[DFT-HSE06] substitutional C on an O site with added H near the amorphous SiO₂/amorphous InGaZnO₄ interface, 1.7 Å into the amorphous InGaZnO4 from interface 1 (remark: one site in one model; a metastable level; includes a wider rearrangement of the stack; this method missed its lab check): Et − Ev (+2/+1), a-InGaZnO₄ = 2.19 eV
[DFT-HSE06] O vacancy near the amorphous Al₂O₃/amorphous InGaZnO₄ interface, 2.5 Å into the amorphous InGaZnO4 from interface 2 (remark: one site in one model; one charge is only metastable; the glass itself may hold the carrier; the defect moves or rebonds away from this site; a lower state of another sort isn't counted; a lower structure may be missing; this method missed its lab check): Et − Ev (+2/0), a-InGaZnO₄ = 2.90 eV